First-principles data

crystal, symmetry, system, method, remark, result
scheelite-type BaMoO4, I41/a, +2.4% uniaxial strain along [100], SOGGA11, -, mean electronic relative permittivity 3.277; long-wavelength refractive index (mean over directions) 1.810
RaSrS2, R-3m, -, r²SCAN+D3(BJ), -, mean electronic relative permittivity 4.349; long-wavelength refractive index (mean over directions) 2.085; birefringence (extraordinary less ordinary index) 0.012
rhombohedral Rb₂K₂BeP₂, "R-3m, #166", -, PBEsol, doubtful, mean electronic relative permittivity 4.478; long-wavelength refractive index (mean over directions) 2.116
wurtzite-stannite MgCu₂SiS₄, -, (001)-plane biaxial strain: +1%, r²SCAN+D4, -, mean electronic relative permittivity 5.991; long-wavelength refractive index (mean over directions) 2.448
tetragonal Mg₂CdZnO₄, "P-4m2, #115", uniaxial strain ∥ [001]: +1%, PBEsol, doubtful, mean electronic relative permittivity 4.196; long-wavelength refractive index (mean over directions) 2.049
triclinic CdAl₂Se₃Te, "P1, #1", -, PBEsol, -, mean electronic relative permittivity 6.986; long-wavelength refractive index (mean over directions) 2.643
hexagonal Zn₄InGaO₇, "P6₃/mmc, #194", uniaxial strain ∥ [1-100]: +3%, PBEsol, doubtful, mean electronic relative permittivity 4.839; long-wavelength refractive index (mean over directions) 2.200
orthorhombic AsTaO₄, "Pnc2, #30", -, r²SCAN+D3(BJ)-ATM, -, mean electronic relative permittivity 5.328; long-wavelength refractive index (mean over directions) 2.308